Formula, Symmetry, Case, Method, Remark, Result
α-cristobalite SiO2(101) with a single-silanol density of 4.9 nm⁻², -, "reaction O-H* + W(NtBu)2(NMe2)2 → O-W(NtBu)(NHtBu)(NMe2)2* (addition across a double bond), in-plane supercell area of 1.63 nm²", rev-vdW-DF2//r2SCAN+rVV10, not checked against measurements, transition-state energy above the adsorbed reactants 0.30 eV; transition state energy E_TS referenced to the non-interacting reactants -0.75 eV; E_a (reverse) 0.57 eV; effective activation barrier E_eff (maximum height of any state above any preceding state) 0.30 eV
A-type La2O3, -, "substitutional carbon impurity at the oxygen site, overall spin moment 0 μB when the defect charge is +6, 1 μB when it is +5, metastable arrangement when it is +5", DD-r2SCAN, it has rearranged away from the named sites; one charge is never the lowest (negative U); an unsure charge correction; one vibration describes it poorly; such values missed their lab check, "Huang–Rhys factor S for relaxation in charge state +6 from the geometry of charge state +5 53; accepting-mode phonon energy ħΩ for charge state +6, along the +6/+5 configuration coordinate 17 meV; Huang–Rhys factor S for relaxation in charge state +5 from the geometry of charge state +6 54; accepting-mode phonon energy ħΩ for charge state +5, along the +6/+5 configuration coordinate 19 meV; emission FWHM at 0 K for electron capture in charge state +6 0.39 eV"
hydroxylated (001) face of anatase-phase TiO2 bearing 4.7 terminal OH groups per square nanometer, -, "O atom (bonded to H and C; donating an H bond to O) of intact adsorbed EtCOOH, adsorbed at a surface density of 0.78 × 10¹⁴ per cm²", PBEsol ΔSCF on r2SCAN+rVV10 geometries, the real surface's full reconstruction is left out, "O 1s BE (vs. E_vac of the adsorbate-free surface, one-point calibration to experiment) 538.43 eV; O 1s binding energy shift relative to the substrate peak 2.74 eV"
corundum (Al2O3), -, "copper interstitial, overall spin moment 1 μB when the defect charge is 0, 0 μB when it is -1, metastable arrangement when it is -1", DD-r2SCAN, one charge is never the lowest (negative U); such values missed their lab check, "lattice relaxation energy in charge state 0, starting from the relaxed structure of charge state -1 1.80 eV; lattice relaxation energy in charge state -1, starting from the relaxed structure of charge state 0 1.52 eV"
monoclinic ZrO2, -, "substitutional germanium impurity at the zirconium site adjacent to a substitutional lanthanum impurity at the zirconium site, charge 0, spin 1/2, about C1 symmetry, nucleus: Zr with 7 O at 2.02 to 2.37 Å, 2.13 Å from the atom with the most spin", HSE06, "a lower, rearranged state exists; the isotropic part lacks core polarization", ⁹¹Zr anisotropic hyperfine coupling constant b (A∥ = a + 2b) -0.73 MHz
reactant adduct of the vapor-phase abstraction step TiBr4 + GeH3 → TiBr3 + GeH3Br, -, multiplicity = 2, ωB97X-D3(BJ), -, Ti–Br separation for the bond that undergoes scission in the reaction 2.30 angstrom; MBO of the Ti–Br bond that breaks in the reaction 1.21; r(Ge–Br) for the bond made in the reaction 3.69 angstrom; Mayer bond order of the Ge–Br bond formed in the reaction 0.02
interstitial H in amorphous In-Si-Zn oxide (In:Si:Zn = 3:1:2), -, mean over sites, HISS, a learned potential made the glass; not checked against measurements; in r2SCAN it would probably ionise first at some sites; a larger cell would probably lower r2SCAN's barrier at some sites, "easiest single-hop barrier for conversion of metal-bound hydrogen to hydroxyl, charge state -1 1.25 eV"
CoCl2 + CH3OH → Co(CH3O)Cl + HCl (gas-phase protonolysis), -, -, collision-limit rate theory on PW6B95-D3(BJ)//ωB97X-D3(BJ), "the same calculation in ωB97M-V missed its lab check on rates; no saddle was found, and the real rate may be far lower", common logarithm of an upper bound on the second-order rate coefficient in cm³ molecule⁻¹ s⁻¹ at 100 °C in the infinite-pressure limit -17.1; common logarithm of an upper bound on the second-order rate coefficient in cm³ molecule⁻¹ s⁻¹ at 200 °C in the infinite-pressure limit -15.3; common logarithm of an upper bound on the second-order rate coefficient in cm³ molecule⁻¹ s⁻¹ at 300 °C in the infinite-pressure limit -14.1; common logarithm of an upper bound on the second-order rate coefficient in cm³ molecule⁻¹ s⁻¹ at 400 °C in the infinite-pressure limit -13.2
single Cr adatom at a triangular-microfacet step edge (B step) on the (111) face of Ir, -, -, r2SCAN+rVV10, -, "adsorption energy difference between the foot of the step and the terrace (step minus terrace, negative if the step is favored) -0.738 eV"
reaction Ti(CH3CH(CH3)O)4* → Ti(CH3CH(CH3)O)3* + CH3CH(CH3)O* on Si-terminated C54-TiSi2(111) precovered with 2.8 CH3CH(CH3)O per nm², -, in-plane cell area 1.82 nm², RPBE//rev-vdW-DF2, "the surface itself rearranges; the search may have missed a lower arrangement of the layer; the reactant is unbound in this method, so this means little", transition-state energy relative to the adsorbed reactant 3.06 eV
BN, "F-43m, cubic", "substitutional carbon impurity at the boron site adjacent to a substitutional silicon impurity at the boron site, charge 0, atom: Si with 4 N at 1.69 to 1.77 Å and 1 C at 1.87 Å, part of the defect", HSE06 ΔSCF on r2SCAN geometries, such values missed their lab check; the frozen core may make Si's shifts 10 to 20% too large, ΔE_B(Si 2p) relative to Si_B (q = +1) -1.45 eV
TiSi, "Pnma, orthorhombic", "He bound to the Si vacancy, He with 3 Ti in its coordination shell, energy to create the vacancy included, uptake from He gas, Si removed to a pure Si reservoir", RPBE on rescaled r2SCAN geometries, not checked against measurements, dissolution energy neglecting zero-point vibrations 3.77 eV; solution energy E_sol with r²SCAN ZPE 3.84 eV